crystal; system; functional; remark; result
a Si vacancy with added 4 H near the interface of SiO2 on the polar faces of 4H-SiC; 3.2 Å into the 4H-SiC from interface 1, the Si face, (0001), of 4H-SiC against SiO2; r²SCAN; "one site in one model; not checked against measurements"; defect passivation energy (products minus reactants) for a molecular H2 reservoir, with EF midway between the VBM and CBM of 4H-SiC -6.41 eV
O vacancy decorated with 2 H atoms near the amorphous SiO2/amorphous InGaZnO4 interface; 0.7 Å from interface 2 on the amorphous InGaZnO4 side; HSE06; "one site in one model; a lower structure may be missing; the passivant doesn't stay bonded at the defect; includes a wider rearrangement of the stack; an unsure charge correction; its depth differs with its charge; not checked against measurements"; passivation energy with respect to molecular H2 for EF at midgap of amorphous InGaZnO4 (exothermic < 0) -3.59 eV
Sn_Ga with added H near the a-Al2O3/a-InGa3Zn2O8 interface; 0.7 Å from interface 1 on the amorphous InGa3Zn2O8 side; HISS; "one site in one model; an unsure charge correction; not checked against measurements"; passivation energy with respect to molecular H2 for EF at midgap of amorphous InGa3Zn2O8 (exothermic < 0) -2.20 eV
vacant Ga site holding 3 added H near the interface between amorphous Al2O3 and the amorphous InGaZnO4 beneath it; 0.4 Å from interface 1 on the amorphous InGaZnO4 side; HISS; "one site in one model; includes a wider rearrangement of the stack; not checked against measurements"; passivation energy with respect to molecular H2 for EF at midgap of amorphous InGaZnO4 (exothermic < 0) -6.17 eV
Mg_In with added H near the a-HfO2/a-In3GaZn2O8 interface; 3.2 Å from interface 1 on the amorphous In3GaZn2O8 side; HISS; "one site in one model; not checked against measurements"; passivation energy with respect to molecular H2 for EF at midgap of amorphous In3GaZn2O8 (exothermic < 0) -1.97 eV
V_O with added H near the a-Al2O3/a-In3GaZn2O8 interface; 1.3 Å from interface 1 on the amorphous Al2O3 side; HSE06; "one site in one model; a nearby site is lower; a lower state of another sort isn't counted; a lower structure may be missing; the passivant doesn't stay bonded at the defect; includes a wider rearrangement of the stack; its depth differs with its charge; not checked against measurements"; passivation energy with respect to molecular H2 for EF at midgap of amorphous In3GaZn2O8 (exothermic < 0) -2.71 eV
SiO2/Si0.75Ge0.25(110) strained to Si; Si dangling bond (backed by three Si, a centre of the Pb family) with added H near the interface, distance from interface 1 into the Si0.75Ge0.25: 1.0 Å; HISS; "one site in one model; a lower structure may be missing; the same calculation in HSE06 missed its lab check"; energy change upon passivation, with atoms supplied by or released as H2 molecules and the Fermi energy at the center of the Si0.75Ge0.25 bandgap (negative when exothermic) -1.23 eV
O dangling bond (backed by one Si) with added H near the interface of SiO2 on Si(001) (model 3); 5.4 Å from interface 1 on the amorphous SiO2 side; HISS; "one site in one model; a lower structure may be missing; the same calculation in HSE06 missed its lab check"; energy of the passivation reaction with respect to free H2 molecules, for a Fermi level at the center of the Si bandgap (negative values exothermic) -2.66 eV
an O vacancy with added 2 H near the interface of amorphous Al2O3 on bixbyite In2O3(001); 2.4 Å into the bixbyite In2O3 from interface 1; HISS; "one site in one model; the passivant doesn't stay bonded at the defect; a nearby site is lower; a lower state of another sort isn't counted; its depth differs with its charge; not checked against measurements"; passivation energy E_pass relative to H2 molecules at EF = E_VBM + Eg/2 of bixbyite In2O3 (< 0 if exothermic) -2.47 eV